Simulation summary

* Y₂CuAu₃Ga₄ intermetallic (space group No. 115): DFT (r2SCAN) permittivity at 633 nm (ε1) -6.8, permittivity at 633 nm (ε2) 14
* La₂Pd₃Al₅ intermetallic (space group No. 72): DFT (r2SCAN) permittivity at 633 nm (ε1) -2.3, permittivity at 633 nm (ε2) 14
* strontium magnesium gold germanide SrMgAu₂Ge (space group No. 44): DFT (r2SCAN) permittivity at 633 nm (ε1) -3.8, permittivity at 633 nm (ε2) 13
* Ca₅Pd₄ intermetallic (space group No. 12): DFT (r2SCAN) permittivity at 633 nm (ε1) -5.3, permittivity at 633 nm (ε2) 9.2
* Ir3PdSn4 (space group P2/m): DFT (r2SCAN) permittivity at 633 nm (ε1) -7.5, permittivity at 633 nm (ε2) 17
* Ni4AlSi3 (space group R3): DFT (r2SCAN) permittivity at 633 nm (ε1) 5.4, permittivity at 633 nm (ε2) 26
* NbVSe4 (space group P-6m2): r²SCAN+rVV10 permittivity at 633 nm (ε1) 10, permittivity at 633 nm (ε2) 10
* TiTa5Ru6 (space group Immm): DFT (r2SCAN) permittivity at 633 nm (ε1) 8.7, permittivity at 633 nm (ε2) 27
* TmNi₄Au intermetallic (space group No. 216): DFT (r2SCAN) permittivity at 633 nm (ε1) -11, permittivity at 633 nm (ε2) 25
* yttrium zirconium indium nitride YZr₂InN (space group No. 123): DFT (r2SCAN) permittivity at 633 nm (ε1) 9.6, permittivity at 633 nm (ε2) 20
* hafnium titanium niobium oxide Hf₂TiNbO (space group No. 123): DFT (r2SCAN) permittivity at 633 nm (ε1) -4.9, permittivity at 633 nm (ε2) 20
* SrLaAu (space group Cmcm): DFT (r2SCAN) permittivity at 633 nm (ε1) -9.5, permittivity at 633 nm (ε2) 14